Calculations on Nb$_3$TaAs$_2$P$_2$ [Cm] (-2.4% (001) biaxial strain) with MACE-MPA-0 (machine-learned potential) yield a volume per atom of 16.0 Å³ per atom. Calculations on Zn$_3$RhSc$_2$ [R$\bar{3}$m] with PET-OMat-S (machine-learned potential) yield a ΔH$_f$ of -0.52 eV per atom. With r2SCAN+D3(BJ), we obtain for Hf2Cl4I3Br [P1] (remark: doubtful) an effective mass of electrons of 1.99 m0. Calculations on VSb$_2$ [I4/mcm] (biaxially strained by -3% in the (110) plane, cell otherwise fixed) with r2SCAN (remark: without LO-TO splitting) yield an ω$_{max}$(Γ) of 282 1/cm. Calculations on IrAl$_2$ [C2/m] (lattice fixed to that of Al$_2$Cu) with PBEsol yield an electronic DOS in a window of about ±0.2 eV centered on the Fermi energy of 0.393 states/eV per atom, an unscreened plasma energy averaged over polarisation directions of 4.758 eV and a directionally averaged resistivity–mean free path product of 13.31 10⁻¹⁶ Ω m². With r2SCAN+D3(BJ), we obtain for TiSn2Se6 [C2/m] (-2.4% uniaxial strain along [010]) a lowest zone-centre optic mode frequency (negative when imaginary) of -108.9 1/cm. With r2SCAN, we obtain for ZnCd$_4$SeTe$_4$ [I$\bar{4}$m2] (-2.25% (001) biaxial strain) an E(ε) − E(0) of 4.830 meV atom⁻¹ and a direction-averaged in-plane stress σ$_{ip}$ (positive for tension) of -1.082 GPa. Calculations on NbSiAs [P4/nmm] (-3% biaxial strain in the (110) plane) with r2SCAN yield a total EPC strength λ of 0.181 and an electron mean free path λ (300 K) of 13.86 nm. With PBEsol+DMFT, we obtain for Pd$_3$Rh$_2$ [I4/mmm] (lattice fixed to that of Rh$_2$Ni$_3$) a largest paramagnetic-state d-shell local moment at long times of 0.169 μ_B, a largest instantaneous d-electron local moment of 1.270 μ_B and a quasiparticle mass renormalization of 1.199. Calculations on Co$_6$N [P$\bar{3}$1m] with MACE-MPA-0 (machine-learned potential) yield an elastic stiffness constant C$_{44}$ of 80.69 GPa, an isotropic Poisson ratio (VRH) of 0.290, a polycrystalline longitudinal elastic wave velocity v$_l$ of 5.882 km/s, a transverse wave speed c$_T$ in a polycrystalline solid of 3.197 km/s and a Debye temperature derived from elastic moduli of 491.4 K. With PBEsol, we obtain for CuYOS [R$\bar{3}$m] (remark: without LO-TO splitting) an ω$_{max}$(Γ) of 462 1/cm. Calculations on SnInNi [Ima2] with SG4 yield an electronic DOS in a window of about ±0.4 eV centered on the Fermi energy of 0.427 states/eV per atom.